DFT results

Formula & Symmetry & Functional & Result \\
\hline
LaMoO₄ & I4₁/a & r2SCAN+U & ab-plane hole mass 4.5 m0; c-axis hole effective mass 4.0 m0 \\
C4H6N4O3S2 & P-1 & r2SCAN+rVV10 & hole effective mass at 17° from the normal to the ac plane 5.9 m0; effective mass of holes at 12° to the a-axis 20 m0; mh* (5° from c*) 45 m0 \\
YAmV₂O₈ & I4̄m2 & r2SCAN & c-axis hole effective mass 18 m0 \\
YAl₂CmO₆ & Imm2 & r2SCAN & mh* along a 1.4 m0; c-axis hole effective mass 1.8 m0; effective hole mass parallel to b 1.9 m0 \\
C₁₇H₁₆N₂O₃ & P1̄ & r2SCAN+rVV10 & mh* (18° from c*) 3.7 m0; effective hole mass along a direction 6 degrees from the crystallographic b axis 11 m0 \\
K4Mn3F12 & I41/amd & r2SCAN+U & ab-plane hole mass 1.9 m0 \\
Ag3NbTe2S2 & Cmm2 & r2SCAN+rVV10 & mh* along a 0.38 m0; c-axis hole effective mass 0.67 m0; effective hole mass parallel to b 0.85 m0 \\
AcAlF₆ & R3̄m & r2SCAN & ab-plane hole mass 2.0 m0; c-axis hole effective mass 10 m0 \\
CsAgRuCl₆ & C2 & r2SCAN+rVV10 & mh* along a 1.8 m0; c-axis hole effective mass 30 m0 \\
Bi4SeS5 & C2/m & r2SCAN+rVV10 & effective hole mass parallel to b 0.62 m0; mh* (18° from c*) 1.4 m0; effective mass of holes at 18° to the a-axis 1.7 m0 \\
CaAlCmO₄ & I4mm & r2SCAN & ab-plane hole mass 2.1 m0; c-axis hole effective mass 3.4 m0 \\
ordered NaSe₀.₅S₀.₅ & P6̄m2 & r2SCAN & ab-plane hole mass 2.9 m0; c-axis hole effective mass 1.3 m0 \\
Rb₂AuF₆ & C2/m & r2SCAN & effective hole mass parallel to b 24 m0 \\
Na₂MnBr₆ & P2₁/c & r2SCAN+U+rVV10 & valence-band hole effective mass at an angle of 13° to c 1.7 m0; effective hole mass parallel to b 3.2 m0; hole effective mass at 13° from the normal to the bc plane 4.6 m0 \\
TlNbOCl4 & C2 & r2SCAN+rVV10 & valence-band hole effective mass at an angle of 4° to c 0.39 m0; effective hole mass parallel to b 1.6 m0; hole effective mass at 4° from the normal to the bc plane 2.4 m0 \\
Li₂Ga₂GeS₆ & Fdd2 & r2SCAN & mh* along a 1.0 m0; c-axis hole effective mass 1.4 m0; effective hole mass parallel to b 3.3 m0 \\